CoScP(010) surface (space group Pnma), slab thickness = 7.4 Å | r2SCAN+rVV10 | ionisation energy: 4.08 eV
In4N3As(11-20) surface (space group P3m1), slab thickness = 7.3 Å | DFT (r2SCAN) | ionisation energy: 4.98 eV